First-principles data

According to r²SCAN+rVV10, the band of the Si-O stretch of OH bonded to Si (mixed with the motion of the slab's own bonds; the lower in wavenumber of 2 such; one mode per cell) at the reacting site before the step O-HfCl3* + H2O2 → O-HfCl2(OOH)* + HCl (earlier: HfCl4 binds at O-H and loses Cl as HCl) on low-cristobalite SiO2(101) (single-silanol coverage: 4.9 nm⁻²) (1.6 nm² surface cell) (remark: such values missed their lab check in r2SCAN+rVV10) has a ν̃_harm of 929 1/cm and a harmonic wavenumber ν̃ of the deuterated analogue (D instead of H) of 908 1/cm.
According to rev-vdW-DF2, the band of the Si-B stretch of BH3 bonded to Si (one mode per cell) at the reacting site after the step B2H6(g) → BH3* + BH3(g) (at two neighbouring top atoms (bare Si and bare Si)) on Si(111) surface with all other sites capped by H (1.2 nm² surface cell) (remark: the product may have lower forms) has a ν̃_harm of 521 1/cm.